Simulation summary

[r²SCAN+rVV10] Al(acac)3 adsorbed on bare Cu(111), coverage 0.67 per nm², intact: length of the shortest adsorbate-to-surface O-Cu bond = 2.37 angstrom, largest change in d(C–O) from the free to the adsorbed molecule = 0.030 angstrom, largest change in d(Al–O) from the free to the adsorbed molecule = 0.018 angstrom, largest C-C bond length change upon adsorption = 0.015 angstrom